Computed values

- Cs2AmBr5 (Pnma): r2SCAN+rVV10 net magnetization 0.22 T
- calcium actinium molybdenum oxide (CaAcMo₂O₈) (I-4, No. 82): r2SCAN+U net magnetization 0.069 T
- intermetallic Ni₆IrCu (P4/mmm, No. 123): r²SCAN net magnetization 0.66 T, spin polarization P at the Fermi energy -56 %
- sodium protactinium bromide (NaPaBr₄) (C2/m, No. 12): r2SCAN+rVV10 net magnetization 0.12 T
- rubidium copper gold bromide (RbCuAuBr₆) (P1, No. 1): r2SCAN+rVV10 net magnetization 0.041 T
- potassium manganese chromium selenide (K₃MnCr₂Se₆) (C2/m, No. 12): r²SCAN net magnetization 0.41 T, spin polarization P at the Fermi energy 100 %
- cesium rubidium neptunium sulfide (CsRbNpS₃) (C2/c, No. 15): r2SCAN+rVV10 net magnetization 0.16 T
- sodium lanthanum protactinium selenide (Na₂La₂PaSe₆) (C2/m, No. 12): r2SCAN+rVV10 net magnetization 0.036 T
- intermetallic MnCuAu (I4mm, No. 107): r²SCAN net magnetization 1.08 T, spin polarization P at the Fermi energy 6 %
- Ba2ZnNbO6 (Fm-3m): r²SCAN net magnetization 0.086 T, spin polarization P at the Fermi energy -91 %
- intermetallic Fe₂Co₈Ni (C2/m, No. 12): r²SCAN net magnetization 2.02 T, spin polarization P at the Fermi energy -60 %
- Cr2RuIr5 (Amm2): r²SCAN net magnetization 0.16 T, spin polarization P at the Fermi energy 16 %
- CsMnP₄O₁₂ (P2₁, No. 4): r2SCAN+U net magnetization 0.18 T
- nickel tin telluride (Ni₆SnTe₂) (I4mm, No. 107): r²SCAN net magnetization 0.018 T, spin polarization P at the Fermi energy 12 %
- Sc4CoCu2Zn (R-3m): r²SCAN net magnetization 0.034 T, spin polarization P at the Fermi energy -17 %
- EuAuIn2 (Cmcm): r²SCAN net magnetization 0.84 T, spin polarization P at the Fermi energy 24 %
- Na2Ca2F7 (P-4m2): r²SCAN net magnetization 0.078 T
- thallium plutonium tungsten oxide (TlPuWO₆) (Imma, No. 74): r2SCAN+U net magnetization 0.23 T
- RbPuO₃(SeO₃) (P1, No. 1): r²SCAN net magnetization 0.066 T
- intermetallic Pd₅Cu (C2/m, No. 12): r²SCAN net magnetization 0.18 T, spin polarization P at the Fermi energy -45 %
- intermetallic CoAuSn₄ (P4/mmm, No. 123): r²SCAN net magnetization 0.044 T, spin polarization P at the Fermi energy 7 %
- barium indium silicide (Ba₃InSi) (C2/m, No. 12): r²SCAN net magnetization 0.009 T, spin polarization P at the Fermi energy -6 %
- intermetallic Ti₃Mo (Fm-3m, No. 225): r²SCAN net magnetization 0.47 T, spin polarization P at the Fermi energy 18 %
- copper manganese oxide (Cu₃Mn₄O₁₂) (Im-3, No. 204): r2SCAN+U net magnetization 0.047 T, spin polarization P at the Fermi energy 62 %